compound & case & theory & remark & result \\
\hline
V_O with added S near the a-Al$_{2}$O$_{3}$/a-InGaZnO$_{4}$ interface & distance from interface 2 into the amorphous Al$_{2}$O$_{3}$: 0.4 Å & r2SCAN & one site in one model; not checked against measurements & binding energy of S relative to a free S atom (positive if bound), charge state 0 before and after binding 4.08 eV \\
O vacancy with added S near the amorphous SiO$_{2}$/amorphous InGaZnO$_{4}$ interface (model 2) & distance from interface 1 into the amorphous InGaZnO$_{4}$: 2.3 Å & HISS & one site in one model; the defect moves or rebonds away from this site; an unsure charge correction; a lower structure may be missing; not checked against measurements & energy required to remove the S atom to a free atom, with the Fermi level at the CBM of amorphous InGaZnO$_{4}$ 3.89 eV \\
V_O with added S near the a-HfO$_{2}$/a-In$_{2}$O$_{3}$ interface & distance from interface 1 into the amorphous HfO$_{2}$: 2.0 Å & HISS & one site in one model; not checked against measurements & binding energy of S relative to a free S atom (positive if bound), charge state 0 before and after binding 4.25 eV \\
V_O with added S near the a-Al$_{2}$O$_{3}$/a-InGa$_{3}$Zn$_{2}$O$_{8}$ interface & distance from interface 1 into the amorphous InGa$_{3}$Zn$_{2}$O$_{8}$: 0.3 Å & HSE06 & one site in one model; includes a wider rearrangement of the stack; a lower structure may be missing; an unsure charge correction; not checked against measurements & energy required to remove the S atom to a free atom, with the Fermi level at the VBM of amorphous InGa$_{3}$Zn$_{2}$O$_{8}$ 5.57 eV; energy required to remove the S atom to a free atom, with the Fermi level at midgap of amorphous InGa$_{3}$Zn$_{2}$O$_{8}$ 2.71 eV \\
Si(001) surface covered with SiO$_{2}$ & Si dangling bond (backed by three Si, a model of the Pb1 centre) with added S near the interface, located in Si, interface 2 at a distance of 0.7 Å & r2SCAN & one site in one model; the site was built around H, so may be tight; a lower structure may be missing; the passivant also bonds to other atoms; not checked against measurements & binding energy of S relative to a free S atom (positive if bound), charge state +1 before and after binding 3.85 eV; binding energy of S relative to a free S atom (positive if bound), charge state 0 before and after binding 3.46 eV; binding energy E$_{b}$ with respect to a free S atom (E$_{F}$ at the Si VBM, E$_{b}$ > 0 if bound) 3.47 eV \\
V_O with added S near the a-HfO$_{2}$/a-In$_{3}$GaZn$_{2}$O$_{8}$ interface & distance from interface 1 into the amorphous HfO$_{2}$: 0.1 Å & HISS & one site in one model; a lower structure may be missing; includes a wider rearrangement of the stack; not checked against measurements & binding energy of S relative to a free S atom (positive if bound), charge state +2 before and after binding 1.06 eV; energy required to remove the S atom to a free atom, with the Fermi level at the VBM of amorphous In$_{3}$GaZn$_{2}$O$_{8}$ 5.00 eV; energy required to remove the S atom to a free atom, with the Fermi level at midgap of amorphous In$_{3}$GaZn$_{2}$O$_{8}$ 1.82 eV \\
V_O with added S near the a-HfO$_{2}$/a-InGaZn$_{4}$O$_{7}$ interface & distance from interface 1 into the amorphous HfO$_{2}$: 0.2 Å & HISS & one site in one model; not checked against measurements & binding energy of S relative to a free S atom (positive if bound), charge state 0 before and after binding 5.79 eV \\
V_O with added S near the a-HfO$_{2}$/a-InGa$_{3}$Zn$_{2}$O$_{8}$ interface & distance from interface 1 into the amorphous InGa$_{3}$Zn$_{2}$O$_{8}$: 0.7 Å & HISS & one site in one model; includes a wider rearrangement of the stack; not checked against measurements & binding energy of S relative to a free S atom (positive if bound), charge state +1 before and after binding 3.42 eV; binding energy of S relative to a free S atom (positive if bound), charge state 0 before and after binding 4.38 eV; energy required to remove the S atom to a free atom, with the Fermi level at the CBM of amorphous InGa$_{3}$Zn$_{2}$O$_{8}$ 4.38 eV \\
V_O with added S near the a-HfO$_{2}$/a-InGaZnO$_{4}$ interface & distance from interface 1 into the amorphous InGaZnO$_{4}$: 0.8 Å & HSE06 & one site in one model; includes a wider rearrangement of the stack; not checked against measurements & binding energy of S relative to a free S atom (positive if bound), charge state +1 before and after binding 3.74 eV; binding energy of S relative to a free S atom (positive if bound), charge state 0 before and after binding 4.23 eV \\
a Si dangling bond (backed by two Ge and one Si) with added S near the interface of HfO2/SiO2 on Si0.75Ge0.25(001) strained to Si & 0.6 Å into the Si0.75Ge0.25 from interface 4, the lower (001) face of Si0.75Ge0.25 against SiO2 & HISS & one site in one model; the site was built around H, so may be tight; a lower structure may be missing; not checked against measurements & binding energy of S relative to a free S atom (positive if bound), charge state 0 before and after binding 2.68 eV \\